Computed values

Formula	System	Method	Remark	Ground-state QTAIM charge of Hf [e]	net Bader charge of the core-ionized hafnium atom, core-hole charge included [e]	Adsorbate's uptake of Bader electrons in response to core ionisation (overstates the charge transfer)
amorphous HfO2 with 6.7 OH per nm²	Hf atom (in C4H12HfN2; bonded to 2 N, and to 4 O of the surface) of the adsorbed product of the step O-H* + O-Hf(NMe2)3* → (O)2Hf(NMe2)2* + HNMe2 (earlier: Hf(NMe2)4 binds at O-H and loses NMe2 as HNMe2), coverage 0.84 per nm²	r2SCAN on r2SCAN+rVV10 geometries	one small patch, and a learned potential made the glass; the product may have lower forms	2.51	2.58	0.49